First-principles data

Compound	Case	Functional	Remark	Energy of the crystal that it was cut from relative to the bulk wurtzite (P63mc) phase [meV per cation]
freestanding (110)-oriented film of rocksalt ZnO (Fm-3m, 3 cation layers thick)	clean slab	r²SCAN on r²SCAN+rVV10 geometries	not checked against measurements	203.3